crystal, symmetry, functional, reflectance (450 nm) [%], reflectance (550 nm) [%], reflectance (633 nm) [%], reflectance (650 nm) [%]
Sc5SbS4, Immm, r²SCAN, 23, 28, 36, 41
Ag2Au8Ga intermetallic, C2/m, r²SCAN, 49, 72, 83, 84
ordered NbGa0.5Al0.5, P21/m, r²SCAN, 46, 49, 52, 52
Ba2Au7Al12 intermetallic, P-6, r²SCAN, 60, 60, 62, 63
Nb5W2, I4/mmm, r²SCAN, 57, 58, 60, 60
Ca2La3Rh2, C2/m, r²SCAN, 47, 49, 55, 56
NbO2, C2, r²SCAN, 18, 23, 21, 22
Fe2Rh4GaAl intermetallic, P4/mmm, r²SCAN, 57, 56, 52, 52
Sc3MgPt2, Pmc21, r²SCAN, 40, 46, 53, 54
GaHf5S8, C2/m, r²SCAN, 24, 22, 27, 29
lanthanum nickel boride (LaNi4B), P6/mmm, r²SCAN, 53, 59, 60, 59
NaIrIn3 intermetallic, Cmmm, r²SCAN, 53, 55, 55, 54